First-principles data

| formula | symmetry | functional | result |
|---|---|---|---|
| RbAgBiF$_{5}$ (rubidium silver bismuth fluoride) | C2/c | r²SCAN | ⟨q$_{Bader}$⟩(Rb) 0.92 e; ⟨q$_{Bader}$⟩(Ag) 0.76 e; ⟨q$_{Bader}$⟩(Bi) 2.24 e; ⟨q$_{Bader}$⟩(F) -0.78 e |
| MoCr$_{2}$C (molybdenum chromium carbide) | Cmcm | r²SCAN | ⟨q$_{Bader}$⟩(Mo) 0.43 e; ⟨q$_{Bader}$⟩(Cr) 0.56 e; ⟨q$_{Bader}$⟩(C) -1.55 e |
| intermetallic Ir$_{2}$AuBe$_{3}$ | P4/mmm | r²SCAN | ⟨q$_{Bader}$⟩(Ir) -2.03 e; ⟨q$_{Bader}$⟩(Au) -0.82 e; ⟨q$_{Bader}$⟩(Be) 1.62 e |
| TaAg$_{3}$I$_{2}$F$_{6}$ | C2/m | r²SCAN | ⟨q$_{Bader}$⟩(Ag) 0.50 e; ⟨q$_{Bader}$⟩(Ta) 3.28 e; ⟨q$_{Bader}$⟩(I) -0.24 e; ⟨q$_{Bader}$⟩(F) -0.71 e |
| LiHg$_{2}$GaCl$_{4}$ (lithium mercury gallium chloride) | Fddd | r2SCAN+rVV10 | ⟨q$_{Bader}$⟩(Li) 0.91 e; ⟨q$_{Bader}$⟩(Hg) 0.02 e; ⟨q$_{Bader}$⟩(Ga) 1.64 e; ⟨q$_{Bader}$⟩(Cl) -0.65 e |
| intermetallic TiIrGa | P$\bar{6}$2m | r²SCAN | ⟨q$_{Bader}$⟩(Ti) 1.50 e; ⟨q$_{Bader}$⟩(Ir) -1.70 e; ⟨q$_{Bader}$⟩(Ga) 0.20 e |
| Nb$_{3}$PtN (niobium platinum nitride) | Cmcm | r²SCAN | ⟨q$_{Bader}$⟩(Nb) 1.23 e; ⟨q$_{Bader}$⟩(Pt) -1.89 e; ⟨q$_{Bader}$⟩(N) -1.81 e |
| C22H40N2O4 | P-1 | r2SCAN+rVV10 | ⟨q$_{Bader}$⟩(C) 0.27 e; ⟨q$_{Bader}$⟩(H) 0.04 e; ⟨q$_{Bader}$⟩(O) -1.25 e; ⟨q$_{Bader}$⟩(N) -1.31 e |
| intermetallic Sc$_{2}$Sn$_{3}$ | Fdd2 | r²SCAN | ⟨q$_{Bader}$⟩(Sc) 1.40 e; ⟨q$_{Bader}$⟩(Sn) -0.93 e |
| K$_{6}$Be$_{4}$O$_{19}$C$_{6}$ | R$\bar{3}$ | r²SCAN | ⟨q$_{Bader}$⟩(K) 0.89 e; ⟨q$_{Bader}$⟩(Be) 1.76 e; ⟨q$_{Bader}$⟩(C) 2.36 e; ⟨q$_{Bader}$⟩(O) -1.40 e |
| intermetallic MgTi$_{2}$ | I4/mmm | r²SCAN | ⟨q$_{Bader}$⟩(Mg) 1.16 e |
| C16H12N2OS | P-1 | r2SCAN+rVV10 | ⟨q$_{Bader}$⟩(C) 0.16 e; ⟨q$_{Bader}$⟩(H) 0.08 e; ⟨q$_{Bader}$⟩(O) -1.25 e; ⟨q$_{Bader}$⟩(N) -1.28 e; ⟨q$_{Bader}$⟩(S) 0.19 e |
| La3Pd5Ge | Imma | r²SCAN | ⟨q$_{Bader}$⟩(La) 1.49 e; ⟨q$_{Bader}$⟩(Pd) -0.88 e; ⟨q$_{Bader}$⟩(Ge) -0.09 e |
| Ta$_{5}$Ga$_{2}$Si (tantalum gallium silicide) | I4/mcm | r²SCAN | ⟨q$_{Bader}$⟩(Ta) 0.68 e; ⟨q$_{Bader}$⟩(Ga) -1.01 e; ⟨q$_{Bader}$⟩(Si) -1.39 e |
| C$_{5}$H$_{9}$N$_{3}$ | P2$_{1}$2$_{1}$2$_{1}$ | r2SCAN+rVV10 | ⟨q$_{Bader}$⟩(C) 0.51 e; ⟨q$_{Bader}$⟩(H) 0.15 e; ⟨q$_{Bader}$⟩(N) -1.29 e |
| intermetallic YPdPtAl | P$\bar{3}$m1 | r²SCAN | ⟨q$_{Bader}$⟩(Y) 1.80 e; ⟨q$_{Bader}$⟩(Pd) -1.51 e; ⟨q$_{Bader}$⟩(Pt) -1.96 e; ⟨q$_{Bader}$⟩(Al) 1.67 e |